Simulation summary

Within r2SCAN, GaAlIn8P4Sb6 in C2, monoclinic is found to have a formation energy referenced to the Imm2 phases of In4AlP2Sb3 and In4GaP2Sb3 of 0.327 meV per atom.